Calculated properties

Formula & Space group & System & Functional & Remark & Result \\
\hline
Sc$_2$ZrGa$_2$ & P4/mbm & Sn$_{Ga}$ center, on 1 of 12 sublattice sites & HSE06 & - & ΔE$_{sub}$ 0.0 eV \\
Mg4Pd2Ag3 & P-3m1 & Zn substituting for Mg (next to 7 Ag, 4 Mg and 3 Pd), 1 in 16 & SevenNet-l3i5 (machine-learned potential) & - & ΔE$_{sub}$ 0.3 eV \\
Ca$_3$BPO$_3$ & P6$_3$/mmc & - & PBEsol & - & calculated largest gap near E$_F$ 2.445 eV; calculated highest occupied to lowest unoccupied eigenvalue gap 2.445 eV \\
Ti4CoAl3 & Cm & Pt substituting for Co, 1 in 5 & LDA & doubtful: it includes the strain energy of another functional's geometry & ΔE$_{sub}$ -1.3 eV \\
Co$_2$Pt$_4$CuAl & Cm & - & r²SCAN & - & net magnetic moment μ 0.5 μB per atom \\
BaPt$_4$In$_6$ & P-6m2 & Al$_{In}$ center (12-fold site), on 1 of 18 sublattice sites & r²SCAN & - & ΔE$_{sub}$ -0.2 eV \\
orthorhombic BeSiN$_2$ & Pna2$_1$ & silicon-site vanadium, on 1 of 8 sublattice sites & PBEsol+DMFT & - & long-time d-shell moment in the paramagnet (maximum over sites) 1.036 μB; maximum short-time (τ = 0) d-shell moment 1.669 μB \\
TaPd$_2$ & Immm & Na$_{Ta}$ center, on 1 of 9 sublattice sites & r²SCAN & - & ΔE$_{sub}$ 2.1 eV \\